First-principles data

A (112̄0)-oriented surface of Sc₂AsSb (space group R3̄m, rhombohedral) (5.9 Å film) was studied in r2SCAN, where its mean distance to the nearest neighbour equals 2.762 Å, its distance between the film's outermost nuclei equals 4.540 Å and its shortest distance between two atoms equals 2.668 Å.

Within r2SCAN, the (0001) surface of Pt3Te8 (space group R-3) (7.2 Å film) is found to have a mean distance to the nearest neighbour of 2.633 Å, a distance between the film's outermost nuclei of 5.636 Å and a shortest distance between two atoms of 2.596 Å.

A (0 1 0)-oriented surface of Ti₆C₅O (space group C2/m, monoclinic) (4.5 Å film) was studied in r2SCAN, where its mean distance to the nearest neighbour equals 2.110 Å, its distance between the film's outermost nuclei equals 3.061 Å and its shortest distance between two atoms equals 2.063 Å.

A (1 1 0)-oriented surface of RhRu₄Sc₅ (space group P4/mmm, tetragonal) (4.5 Å film) was studied in r2SCAN, where its mean distance to the nearest neighbour equals 2.585 Å, its distance between the film's outermost nuclei equals 3.439 Å and its shortest distance between two atoms equals 2.474 Å.

Within PBEsol, a thin (001)-oriented layer of molybdenum disilicide (MoSi₂) (about 8 Å thick, with As for the outermost Si) is found to have a mean distance to the nearest neighbour of 2.608 Å, a height between the outermost atoms of 6.703 Å and a distance from a replaced site to the nearest atom of the rest of the film of 2.667 Å.

A (1 0 1)-oriented surface of W₄VSi₃ (space group I4/mcm, tetragonal) (8.6 Å film) was studied in r2SCAN, where its mean distance to the nearest neighbour equals 2.503 Å, its distance between the film's outermost nuclei equals 7.260 Å and its shortest distance between two atoms equals 2.420 Å.

A (1 0 0)-oriented surface of K₃OBr (space group P4/mbm, tetragonal) (18.2 Å film) was studied in HSE06, where its mean distance to the nearest neighbour equals 2.729 Å, its distance between the film's outermost nuclei equals 17.25 Å and its shortest distance between two atoms equals 2.384 Å.

Within r2SCAN+D3(BJ), a sheet of HfZrS2Te2 (space group C2/m) (2 layers) is found to have a mean distance to the nearest neighbour of 2.655 Å, a height between the outermost atoms of 10.40 Å and a mean spacing of the layers of 6.638 Å.

A two-dimensional crystal of HfS₂Cl₂ (space group C2/m, monoclinic) (2 layers) was studied in HSE06+D3, where its mean distance to the nearest neighbour equals 2.336 Å, its height between the outermost atoms equals 10.34 Å and its mean spacing of the layers equals 6.402 Å.

Within HSE06, the (010) surface of K2W2O7 (space group P21/c) (20.6 Å film) is found to have a mean distance to the nearest neighbour of 1.967 Å, a distance between the film's outermost nuclei of 19.07 Å and a shortest distance between two atoms of 1.749 Å.

Within PBEsol, a (110) film of Pt2Ag3 (about 9 Å thick ({210} on the underlying cubic axes), with Cu for the outermost Ag) is found to have a mean distance to the nearest neighbour of 2.646 Å, a height between the outermost atoms of 7.685 Å and a distance from a replaced site to the nearest atom of the rest of the film of 2.512 Å.

A (1 0 0)-oriented surface of NiCoSi₄ (space group Pmmn, orthorhombic) (7.5 Å film) was studied in r2SCAN, where its mean distance to the nearest neighbour equals 2.300 Å, its distance between the film's outermost nuclei equals 5.782 Å and its shortest distance between two atoms equals 2.278 Å.

Within r2SCAN, a (1 1 0)-oriented surface of sodium tetrafluoroaluminate (NaAlF₄) (space group Cmcm, orthorhombic) (10.6 Å film) is found to have a mean distance to the nearest neighbour of 1.852 Å, a distance between the film's outermost nuclei of 9.940 Å and a shortest distance between two atoms of 1.723 Å.

Within r2SCAN, a (1 1 0)-oriented surface of FeMoV₂ (space group Fm3̄m, cubic) (8.3 Å film) is found to have a mean distance to the nearest neighbour of 2.451 Å, a distance between the film's outermost nuclei of 6.312 Å and a shortest distance between two atoms of 2.372 Å.

Within PBEsol, a (1 1 0)-oriented surface of RuMn₄Nb₅ (space group P4/mmm, tetragonal) (4.3 Å film) is found to have a mean distance to the nearest neighbour of 2.439 Å, a distance between the film's outermost nuclei of 2.275 Å and a shortest distance between two atoms of 2.412 Å.

A (1 0 0)-oriented surface of Ag₂Au₄Pd₅ (space group P1̄, triclinic) (9.5 Å film) was studied in r2SCAN, where its mean distance to the nearest neighbour equals 2.757 Å, its distance between the film's outermost nuclei equals 8.902 Å and its shortest distance between two atoms equals 2.726 Å.

A thin (101̄0)-oriented layer of InAg₂Ca (about 8 Å thick (on the ordered crystal's own axes), with Zn for the outermost Ag) was studied in PBEsol, where its mean distance to the nearest neighbour equals 2.810 Å, its height between the outermost atoms equals 6.435 Å and its distance from a replaced site to the nearest atom of the rest of the film equals 2.733 Å.

Within PBEsol, a (100) film of LaAg4Al2 (about 10 Å thick (on the ordered crystal's own axes), with Au for the outermost Ag) is found to have a mean distance to the nearest neighbour of 2.763 Å, a height between the outermost atoms of 9.380 Å and a distance from a replaced site to the nearest atom of the rest of the film of 2.692 Å.

Within HSE06, a (112̄0)-oriented surface of NaBC (space group P6₃/mmc, hexagonal) (8.4 Å film) is found to have a mean distance to the nearest neighbour of 1.856 Å, a distance between the film's outermost nuclei of 8.410 Å and a shortest distance between two atoms of 1.408 Å.

A (0 0 1)-oriented surface of Mn₃P (space group Cmcm, orthorhombic) (3.4 Å film) was studied in r2SCAN (remark: not the ground state), where its mean distance to the nearest neighbour equals 2.405 Å, its distance between the film's outermost nuclei equals 2.006 Å and its shortest distance between two atoms equals 2.349 Å.

Within r2SCAN, the (100) surface of TiMo2Al2 (space group P4/mbm) (13.5 Å film) is found to have a mean distance to the nearest neighbour of 2.538 Å, a distance between the film's outermost nuclei of 12.27 Å and a shortest distance between two atoms of 2.462 Å.

A (1 1 0)-oriented surface of zinc orthostannate (Zn₂SnO₄) (space group Cmmm, orthorhombic) (4.8 Å film) was studied in HSE06, where its mean distance to the nearest neighbour equals 1.928 Å, its distance between the film's outermost nuclei equals 3.018 Å and its shortest distance between two atoms equals 1.891 Å.

Within PBEsol, a thin (100)-oriented layer of Ni₅Pd₇ (about 11 Å thick, with Co for the outermost Ni) is found to have a mean distance to the nearest neighbour of 2.524 Å, a height between the outermost atoms of 9.293 Å and a distance from a replaced site to the nearest atom of the rest of the film of 2.402 Å.

A (0 1 0)-oriented surface of GaAuTe₃ (space group P1̄, triclinic) (19.2 Å film) was studied in PBEsol, where its mean distance to the nearest neighbour equals 2.628 Å, its distance between the film's outermost nuclei equals 18.40 Å and its shortest distance between two atoms equals 2.576 Å.

A (112̄0)-oriented surface of NaKGe₂As₂ (space group P3m1, trigonal) (7.6 Å film) was studied in HSE06, where its mean distance to the nearest neighbour equals 2.634 Å, its distance between the film's outermost nuclei equals 7.111 Å and its shortest distance between two atoms equals 2.372 Å.

A (101̄1)-oriented surface of CuNi (space group R3̄m, rhombohedral) (6.4 Å film) was studied in r2SCAN, where its mean distance to the nearest neighbour equals 2.425 Å, its distance between the film's outermost nuclei equals 5.732 Å and its shortest distance between two atoms equals 2.386 Å.

Within r2SCAN, a (112̄0)-oriented surface of Al₆Ni (space group R3̄, rhombohedral) (11.0 Å film) is found to have a mean distance to the nearest neighbour of 2.593 Å, a distance between the film's outermost nuclei of 10.11 Å and a shortest distance between two atoms of 2.522 Å.

A (0001)-oriented surface of Ni₂Se₃ (space group R3̄c, rhombohedral) (7.8 Å film) was studied in PBEsol, where its mean distance to the nearest neighbour equals 2.370 Å, its distance between the film's outermost nuclei equals 5.033 Å and its shortest distance between two atoms equals 2.355 Å.

The (010) surface of CuVO3 (space group Cm) (11.0 Å film) was studied in PBEsol, where its mean distance to the nearest neighbour equals 1.725 Å, its distance between the film's outermost nuclei equals 10.06 Å and its shortest distance between two atoms equals 1.646 Å.

A thin (010)-oriented layer of Al₄AuPtBa₂ (about 8 Å thick (on the ordered crystal's own axes), with In for the outermost Al) was studied in PBEsol, where its mean distance to the nearest neighbour equals 2.763 Å, its height between the outermost atoms equals 7.107 Å and its distance from a replaced site to the nearest atom of the rest of the film equals 2.715 Å.

A (010) film of Mn3Fe2Co (about 8 Å thick (on the ordered crystal's own axes), with Pt for the outermost Mn) was studied in PBEsol (remark: doubtful), where its mean distance to the nearest neighbour equals 2.366 Å, its height between the outermost atoms equals 6.853 Å and its distance from a replaced site to the nearest atom of the rest of the film equals 2.493 Å.

A (1 0 0)-oriented surface of In₄GeS₃ (space group I4/mmm, tetragonal) (11.2 Å film) was studied in r2SCAN, where its mean distance to the nearest neighbour equals 2.744 Å, its distance between the film's outermost nuclei equals 8.780 Å and its shortest distance between two atoms equals 2.729 Å.